## wurtzite AlN, substitutional Ce impurity at the Al site, charge state q = 0, spin S = 1/2
DFT (r2SCAN) results
Ce-N bond length (3 nearest N atoms): 2.22 Å
force constant k of the Ce–N stretch (3 nearest N atoms): 10.2 eV/Å²
separation between cerium and its 4th closest neighboring nitrogen atom: 2.29 Å
Ce–N stretching force constant for the 4th nearest N atom: 8.1 eV/Å²